First-principles data

Calculations on a neutral V_O center (site 3 of 4) in ordered Mg0.75Zn0.25O (Pm, No. 6) (supercell size: 32 atoms) with PBEsol yield an average nearest-neighbor outward relaxation at the defect site of 0.009 Å and a largest displacement of a host atom of 0.027 Å.
Calculations on a neutral V_Si center (site 4 of 4) in ordered Sn0.2Si0.8C (P3m1, No. 156) (supercell size: 30 atoms) with PBE yield an average nearest-neighbor outward relaxation at the defect site of 0.263 Å and a largest displacement of a host atom of 0.293 Å.
Calculations on a neutral V_Al center (site 2 of 2) in Al2GaN3 (P3m1, No. 156) (supercell size: 24 atoms) with PBEsol yield an average nearest-neighbor outward relaxation at the defect site of 0.236 Å and a largest displacement of a host atom of 0.251 Å.
Calculations on a neutral Nb vacancy in TaNb2N3 (P-6m2) (24-atom cell) with PBE yield an average nearest-neighbor outward relaxation at the defect site of 0.087 Å and a largest displacement of a host atom of 0.118 Å.
With PBEsol, we obtain for a neutral N-on-Li antisite in LiNO3 (R-3c) (40-atom cell) an average nearest-neighbor outward relaxation at the defect site of 0.121 Å and a largest displacement of a host atom of 0.172 Å.
Calculations on a neutral Cu vacancy (8-fold site) in Ba2NaAgCu2O4 (P-1) (30-atom cell) with PBE yield an average nearest-neighbor outward relaxation at the defect site of 0.227 Å and a largest displacement of a host atom of 0.697 Å.
Calculations on a neutral V_In center in indium mononitride (supercell size: 36 atoms) with PBEsol yield an average nearest-neighbor outward relaxation at the defect site of 0.223 Å and a largest displacement of a host atom of 0.296 Å.
With PBE+D3(BJ), we obtain for a neutral S_Se center (site 3 of 3) in ordered TaSe1.5S0.5 (P3m1, No. 156) (supercell size: 24 atoms) an average nearest-neighbor outward relaxation at the defect site of -0.031 Å and a largest displacement of a host atom of 0.034 Å.
With r2SCAN, we obtain for a neutral As_Sb center in Al3AsSb2 (Cm, No. 8) (supercell size: 30 atoms) an average nearest-neighbor outward relaxation at the defect site of -0.149 Å and a largest displacement of a host atom of 0.155 Å.
Calculations on a neutral V_Sc center (site 2 of 2) in AlSc2YN4 (P2/m, No. 10) (supercell size: 32 atoms) with PBEsol (remark: doubtful: the cell's symmetry or starting geometry may have kept it from a lower structure) yield an average nearest-neighbor outward relaxation at the defect site of 0.227 Å and a largest displacement of a host atom of 0.337 Å.
With r2SCAN, we obtain for a neutral V_N center (next to 4 Mo and 2 Ti) in MoTiN2 (Pmm2, No. 25) (supercell size: 32 atoms) an average nearest-neighbor outward relaxation at the defect site of 0.016 Å and a largest displacement of a host atom of 0.041 Å.
With r2SCAN+rVV10, we obtain for a neutral Te-on-Sn antisite in SnSb2Te4 (R-3m) (28-atom cell) an average nearest-neighbor outward relaxation at the defect site of 0.055 Å and a largest displacement of a host atom of 0.106 Å.
Calculations on a neutral V_Pt center in PtHfSi2 (Pmn2_1, No. 31) (supercell size: 32 atoms) with PBEsol yield an average nearest-neighbor outward relaxation at the defect site of -0.049 Å and a largest displacement of a host atom of 0.119 Å.
With PBE, we obtain for a neutral Si_Ni center in Ni2CoSi6 (P-3m1, No. 164) (supercell size: 36 atoms) an average nearest-neighbor outward relaxation at the defect site of 0.096 Å and a largest displacement of a host atom of 0.104 Å.
With PBE, we obtain for a neutral Mo-on-Zr antisite in C15 ZrMo2 (Fd-3m) (24-atom cell) an average nearest-neighbor outward relaxation at the defect site of -0.019 Å and a largest displacement of a host atom of 0.022 Å.
With PBE, we obtain for a neutral V_N center (site 2 of 2) in phenacite-type trigermanium tetranitride (supercell size: 28 atoms) an average nearest-neighbor outward relaxation at the defect site of -0.101 Å and a largest displacement of a host atom of 0.102 Å.
With PBEsol, we obtain for a neutral V_S center (4-fold site) in covellite copper(II) sulphide (supercell size: 36 atoms) an average nearest-neighbor outward relaxation at the defect site of -0.509 Å and a largest displacement of a host atom of 1.024 Å.
Calculations on a neutral Cr vacancy (site 2 of 3) in Cr2S3 (R-3) (30-atom cell) with LDA yield an average nearest-neighbor outward relaxation at the defect site of -0.025 Å and a largest displacement of a host atom of 0.077 Å.
With PBE, we obtain for a neutral Fe vacancy in TiFeO3 (R3c) (40-atom cell) an average nearest-neighbor outward relaxation at the defect site of 0.134 Å and a largest displacement of a host atom of 0.185 Å.
Calculations on a neutral Hf vacancy (site 3 of 4) in MgHf2Zr (Pmm2) (24-atom cell) with PBEsol yield an average nearest-neighbor outward relaxation at the defect site of -0.018 Å and a largest displacement of a host atom of 0.090 Å.
With PBE, we obtain for a neutral N vacancy (site 1 of 3) in Hf3ZrCN3 (R3m) (32-atom cell) an average nearest-neighbor outward relaxation at the defect site of 0.040 Å and a largest displacement of a host atom of 0.041 Å.
With r2SCAN, we obtain for a neutral V_Cu center in Cu2Ni (Immm, No. 71) (supercell size: 27 atoms) an average nearest-neighbor outward relaxation at the defect site of -0.024 Å and a largest displacement of a host atom of 0.063 Å.
With PBEsol, we obtain for a neutral Zr-on-Hf antisite in HfZrCO (R3m) (28-atom cell) an average nearest-neighbor outward relaxation at the defect site of 0.033 Å and a largest displacement of a host atom of 0.053 Å.
With r2SCAN, we obtain for a neutral Cd_Mg center in Zn2Cd3MgO6 (P3m1, No. 156) (supercell size: 48 atoms) an average nearest-neighbor outward relaxation at the defect site of 0.177 Å and a largest displacement of a host atom of 0.198 Å.
Calculations on a neutral V_Ge center (site 2 of 2) in ScGe2SbTe5 (P3m1, No. 156) (supercell size: 36 atoms) with rev-vdW-DF2 yield an average nearest-neighbor outward relaxation at the defect site of -0.001 Å and a largest displacement of a host atom of 0.461 Å.
Calculations on a neutral V_S center (next to 3 Nb) in ordered Ta0.5Nb0.5S2 (P6_3/mmc, No. 194) (supercell size: 36 atoms) with PBE+D3(BJ) yield an average nearest-neighbor outward relaxation at the defect site of 0.303 Å and a largest displacement of a host atom of 0.337 Å.
Calculations on a neutral V_Al center (site 2 of 2) in Al2GaInO6 (R3, No. 146) (supercell size: 40 atoms) with PBE yield an average nearest-neighbor outward relaxation at the defect site of 0.207 Å and a largest displacement of a host atom of 0.264 Å.
With PBE, we obtain for a neutral V_O center (next to 2 Hf and 1 Ir) in IrRu2HfO8 (Pmmm, No. 47) (supercell size: 24 atoms) an average nearest-neighbor outward relaxation at the defect site of -0.102 Å and a largest displacement of a host atom of 0.303 Å.
Calculations on a neutral S_Ni center in nickel cobalt sulphide (I4_1/amd, No. 141) (supercell size: 28 atoms) with PBEsol yield an average nearest-neighbor outward relaxation at the defect site of 0.189 Å and a largest displacement of a host atom of 0.226 Å.
Calculations on a neutral V_Se center in Zn3S2Se (I-4m2, No. 119) (-1.5% biaxial strain in the (001) plane, 30-atom supercell) with PBEsol yield an average nearest-neighbor outward relaxation at the defect site of -0.239 Å and a largest displacement of a host atom of 0.678 Å.
Calculations on a neutral V_O center in Hf2CO (R-3m, No. 166) (supercell size: 28 atoms) with r2SCAN yield an average nearest-neighbor outward relaxation at the defect site of -0.031 Å and a largest displacement of a host atom of 0.088 Å.
Calculations on a neutral Nb_Li center in ilmenite-type lithium metaniobate (R-3, No. 148) (supercell size: 40 atoms) with PBEsol yield an average nearest-neighbor outward relaxation at the defect site of -0.089 Å and a largest displacement of a host atom of 0.222 Å.